Compound & Space group & Case & Functional & Remark & Result \\
\hline
Ta$_{3}$WRu$_{2}$ & P4/mmm, tetragonal & - & GAM & - & density of states N(E) averaged over approximately E$_{F}$ ± 0.2 eV 0.706 states/eV per atom \\
MnFe$_{2}$Co & Pmm2, orthorhombic & - & PBEsol & - & density of states N(E) averaged over approximately E$_{F}$ ± 0.2 eV 1.093 states/eV per atom; DOS spin polarization near E$_{F}$ 28.77 %; G$_{H}$ 106.7 GPa; E$_{VRH}$ 275.7 GPa; maximum local spin moment 2.363 μ_B; isotropic Poisson ratio (VRH) 0.291 \\
Fe$_{4}$Pd$_{4}$Ni (110) & I4/mmm, tetragonal & thickness t = 11.4 Å & r²SCAN & - & density of states N(E) averaged over approximately E$_{F}$ ± 0.2 eV 0.680 states/eV per atom; DOS spin polarization near E$_{F}$ -64.69 %; maximum local spin moment 3.294 μ_B \\
Pt2CuZn & I4/mmm & (100) surface, 9.9 Å film & r2SCAN+SOC & - & density of states N(E) averaged over approximately E$_{F}$ ± 0.2 eV 0.349 states/eV per atom \\
Sb$_{3}$Se$_{4}$ & C2/m, monoclinic & ultrathin sheet, 1L & rev-vdW-DF2 & doubtful: it relaxed to a cell whose proportions differ from the given one's by over 8% & density of states N(E) averaged over approximately E$_{F}$ ± 0.2 eV 0.361 states/eV per atom \\
CrPdP (10$\bar{1}$0) & P$\bar{6}$2m, hexagonal & thickness t = 21.9 Å & HSE06 & - & density of states N(E) averaged over approximately E$_{F}$ ± 0.2 eV 0.172 states/eV per atom; DOS spin polarization near E$_{F}$ 7.10 %; maximum local spin moment 3.579 μ_B \\
LiRaAgAs$_{2}$ & I$\bar{4}$m2, tetragonal & - & HISS & - & density of states N(E) averaged over approximately E$_{F}$ ± 0.2 eV 0.027 states/eV per atom \\
MgGa2Al2 & I4/mmm & (100) surface, 8.2 Å film & PBEsol+D3(BJ) & doubtful & density of states N(E) averaged over approximately E$_{F}$ ± 0.2 eV 0.373 states/eV per atom \\
Mn$_{2}$Au$_{3}$Al (110) & P4mm, tetragonal & thickness t = 9.5 Å & PBEsol & - & density of states N(E) averaged over approximately E$_{F}$ ± 0.2 eV 0.457 states/eV per atom; DOS spin polarization near E$_{F}$ -26.18 %; maximum local spin moment 4.029 μ_B \\
YbPt3 & Pm-3m & (111) surface, 9.3 Å film & PBEsol & - & density of states N(E) averaged over approximately E$_{F}$ ± 0.2 eV 4.667 states/eV per atom \\
L10 NiFe & P4/mmm & (110) surface, 5.2 Å film & PBEsol & - & density of states N(E) averaged over approximately E$_{F}$ ± 0.2 eV 0.984 states/eV per atom; DOS spin polarization near E$_{F}$ -64.71 %; maximum local spin moment 2.874 μ_B \\
Y$_{5}$Bi$_{4}$Se (110) & I4/m, tetragonal & thickness t = 6.9 Å & PBEsol & - & density of states N(E) averaged over approximately E$_{F}$ ± 0.2 eV 0.428 states/eV per atom \\
CaIn$_{3}$Bi$_{2}$ (100) & C2/c, monoclinic & thickness t = 10.6 Å & PBEsol & doubtful & density of states N(E) averaged over approximately E$_{F}$ ± 0.2 eV 0.455 states/eV per atom \\
NbMoSi (001) & Pnma, orthorhombic & thickness t = 16.1 Å & HSE06 & - & density of states N(E) averaged over approximately E$_{F}$ ± 0.2 eV 0.592 states/eV per atom \\
ZrTi$_{4}$Ir (100) & C2/m, monoclinic & thickness t = 16.1 Å & HSE06 & - & density of states N(E) averaged over approximately E$_{F}$ ± 0.2 eV 0.511 states/eV per atom \\
TaMoSe$_{4}$ & Pm, monoclinic & ultrathin sheet, number of layers: 3 & optB86b-vdW & - & density of states N(E) averaged over approximately E$_{F}$ ± 0.2 eV 0.563 states/eV per atom \\
Y$_{4}$Zn$_{3}$Al & R$\bar{3}$m, rhombohedral & - & r²SCAN & - & density of states N(E) averaged over approximately E$_{F}$ ± 0.2 eV 0.748 states/eV per atom \\
CrNi$_{4}$ (110) & I4/m, tetragonal & thickness t = 7.8 Å & PBEsol & - & density of states N(E) averaged over approximately E$_{F}$ ± 0.2 eV 1.614 states/eV per atom \\
Au$_{3}$InSb$_{2}$ (100) & I4/mmm, tetragonal & thickness t = 4.0 Å & LDA & doubtful & density of states N(E) averaged over approximately E$_{F}$ ± 0.2 eV 0.535 states/eV per atom \\
LaYO2 & - & (11-20) film, about 13 Å thick (on the ordered crystal's own axes), with Sc for the outermost La & PBEsol & - & density of states N(E) averaged over approximately E$_{F}$ ± 0.2 eV 0.337 states/eV per atom \\
NbNiSi (100) & P4/nmm, tetragonal & thickness t = 5.3 Å & PBEsol & - & density of states N(E) averaged over approximately E$_{F}$ ± 0.2 eV 1.040 states/eV per atom \\
Ta8Ni & I4/mmm & (100) surface, 9.5 Å film & HSEsol & - & density of states N(E) averaged over approximately E$_{F}$ ± 0.2 eV 0.719 states/eV per atom \\
Fe$_{2}$Co$_{2}$Ni (110) & I4mm, tetragonal & thickness t = 6.9 Å & r²SCAN & - & density of states N(E) averaged over approximately E$_{F}$ ± 0.2 eV 0.748 states/eV per atom; DOS spin polarization near E$_{F}$ -56.59 %; maximum local spin moment 3.183 μ_B \\
SrMg$_{2}$Zn$_{2}$ (100) & I4/mmm, tetragonal & thickness t = 6.6 Å & r²SCAN & - & density of states N(E) averaged over approximately E$_{F}$ ± 0.2 eV 0.609 states/eV per atom \\
CuNiO$_{2}$ (100) & C2/m, monoclinic & thickness t = 4.8 Å & TASK & - & density of states N(E) averaged over approximately E$_{F}$ ± 0.2 eV 0.348 states/eV per atom; DOS spin polarization near E$_{F}$ -34.48 %; maximum local spin moment 1.575 μ_B \\
MoNi$_{4}$ & I4/m, tetragonal & - & HSE06 & - & density of states N(E) averaged over approximately E$_{F}$ ± 0.2 eV 0.622 states/eV per atom \\
CuIn & I4/m & (100) surface, 9.4 Å film & HSE06 & - & density of states N(E) averaged over approximately E$_{F}$ ± 0.2 eV 0.401 states/eV per atom \\
Sc$_{2}$HfB$_{6}$ (10$\bar{1}$0) & P6/mmm, hexagonal & thickness t = 18.8 Å & HSE12 & - & density of states N(E) averaged over approximately E$_{F}$ ± 0.2 eV 0.206 states/eV per atom \\
YSc$_{4}$ (110) & I4/m, tetragonal & thickness t = 10.4 Å & TM & - & density of states N(E) averaged over approximately E$_{F}$ ± 0.2 eV 2.070 states/eV per atom \\
NbW$_{3}$Mo$_{8}$ (010) & Cmmm, orthorhombic & thickness t = 14.1 Å & r²SCAN & - & density of states N(E) averaged over approximately E$_{F}$ ± 0.2 eV 0.687 states/eV per atom \\
Ca$_{2}$BiS (11$\bar{2}$0) & R$\bar{3}$m, rhombohedral & thickness t = 8.0 Å & r2SCAN+SOC & doubtful & density of states N(E) averaged over approximately E$_{F}$ ± 0.2 eV 0.402 states/eV per atom \\
VMo$_{3}$ (110) & Fm$\bar{3}$m, cubic & thickness t = 8.7 Å & HISS & doubtful & density of states N(E) averaged over approximately E$_{F}$ ± 0.2 eV 0.497 states/eV per atom \\